{"compound": "hydroxylated (101) surface of α-cristobalite SiO2, 4.9 OH nm⁻², all single silanols", "system": "reaction O-H* + SiH2I2 → O-SiH2I* + HI (first ligand exchange), 1.63 nm² slab cell", "method": "r²SCAN+rVV10", "remark": "this method missed its lab check on barriers", "Ea (relative to the adsorbed state) [eV]": 0.65, "relative energy of the transition state (zero = separated reactants) [eV]": 0.16, "barrier for the back reaction of the adsorbed products [eV]": 0.79, "effective energy barrier including the desorption step (largest climb from any state to any later state) [eV]": 0.65}
{"compound": "otherwise H-covered Si(001)-2×1", "system": "reaction AsH2* + H* → AsH* + H2(g) (elimination from an adsorbed fragment; the group's H leaves with the other site's H, and its As atom bonds to that site) at the two atoms of one dimer (Si-AsH2 and Si-H), 2.36 nm² cell", "method": "r²SCAN+rVV10", "remark": "not checked against measurements; a structure isn't fully relaxed", "ΔE‡ [eV]": 2.49, "barrier for the back reaction of the adsorbed products [eV]": 1.62}